Simulation summary

YFeGe2 (space group R-3m, no. 166)
functional: v2-sregTM
remark: not the ground state
density of states within about 0.2 eV of the Fermi level: 0.642 states/eV per atom
mean Fermi velocity: 3.762 10⁵ m/s
spin polarisation near the Fermi level: -40.16 %
largest spin moment on one atom: 1.407 μB

PdZn5 (space group P-62m, no. 189), (10-10) slab, 8.2 Å slab
functional: DFT-PBEsol
density of states within about 0.2 eV of the Fermi level: 0.239 states/eV per atom

Ba3Sr2Ca (space group Cmmm, no. 65), (100) slab, 9.9 Å slab
functional: optB88-vdW
remark: doubtful
density of states within about 0.2 eV of the Fermi level: 1.361 states/eV per atom

IrCo3Ni (space group R3m), (11-20) surface, 7.7 Å film
functional: DFT (LDA)
density of states within about 0.2 eV of the Fermi level: 1.401 states/eV per atom
spin polarisation near the Fermi level: -36.55 %
largest spin moment on one atom: 1.873 μB

Sr3NiAg (space group C2/m, no. 12), (110) slab, 12.0 Å slab
functional: SCAN+rVV10
density of states within about 0.2 eV of the Fermi level: 0.793 states/eV per atom

BaSrAl2 (space group Cmcm, no. 63), (110) slab, 8.8 Å slab
functional: HSEsol
density of states within about 0.2 eV of the Fermi level: 0.797 states/eV per atom

Pd4Au3Al (space group I4/mmm, no. 139), (100) slab, 10.2 Å slab
functional: r2SCAN+D3(BJ)
density of states within about 0.2 eV of the Fermi level: 0.290 states/eV per atom

NbPtS2Se2 (space group Pm, no. 6)
functional: HSEsol
density of states within about 0.2 eV of the Fermi level: 0.373 states/eV per atom

Zr3CP (space group Cmcm, no. 63), (100) slab, 5.2 Å slab
functional: DFT-PBEsol
density of states within about 0.2 eV of the Fermi level: 0.797 states/eV per atom

Sr4Ca3 (space group I4/mmm, no. 139)
functional: DFT-PBEsol
density of states within about 0.2 eV of the Fermi level: 1.341 states/eV per atom
shear modulus (Hill average): 6.35 GPa
Young's modulus (Hill average): 16.54 GPa
elastic constant C11: 15.37 GPa
elastic constant C12: 13.80 GPa
elastic constant C13: 12.72 GPa

V9Ir (space group C2/m, no. 12)
functional: r2SCAN-L
density of states within about 0.2 eV of the Fermi level: 1.173 states/eV per atom

Ru3RhAl4 (space group I4/mmm, no. 139), (100) slab, 8.4 Å slab
functional: HISS
density of states within about 0.2 eV of the Fermi level: 0.296 states/eV per atom

ZrFeNiSi2 (space group I-4m2, no. 119), (100) slab, 7.4 Å slab
functional: DFT (LDA)
density of states within about 0.2 eV of the Fermi level: 0.934 states/eV per atom

V2CrB6 (space group P6/mmm, no. 191)
functional: DFT-r2SCAN
density of states within about 0.2 eV of the Fermi level: 0.384 states/eV per atom
spin polarisation near the Fermi level: 4.78 %
largest spin moment on one atom: 1.868 μB

Au3AgIn5 (space group I-4m2, no. 119), (100) slab, 9.2 Å slab
functional: DFT-HSE06
density of states within about 0.2 eV of the Fermi level: 0.349 states/eV per atom

ScHfIrPd (space group F-43m, no. 216), (110) slab, 11.5 Å slab
functional: HISS+SOC
density of states within about 0.2 eV of the Fermi level: 0.450 states/eV per atom